crystal, system, theory, remark, net spin moment (charge state +6) [μB], "length of the S atom's shortest bond, to O (charge state +6) [Å]", intrinsic atomic orbital (IAO) charge of the S atom (charge state +6) [e]
V_O–S complex near the a-HfO2/a-In2O3 interface, "in the amorphous HfO2, 2.0 Å away from interface 1", HSE06 hybrid DFT, one site in one model, 0.00, 1.499, 1.81